First-principles data

[rev-vdW-DF2] adsorbed B atom on B-precovered Mo(110), precoverage 24.0 × 10¹⁴ cm⁻², 1.75 nm² surface supercell (remark: the search may have missed a lower arrangement of the layer): net Bader charge on the adsorbate = -0.35 e, work function change on adsorption = -0.12 eV, highest harmonic wavenumber of the adsorbate = 884 cm-1
[rev-vdW-DF2] Ru(Me-amd)2(CO)2 adsorbed on Ru(0001) precovered with 4.4 C2H5 per nm², 1.59 nm² cell, Me-amd: N,N'-dimethylacetamidinate (remark: the layer rearranges into a higher form than its reference, and a lower one may exist; the search may have missed a lower arrangement of the layer): net Bader charge on the adsorbate = -1.11 e, work function change on adsorption = -0.54 eV, highest harmonic wavenumber of the adsorbate = 3062 cm-1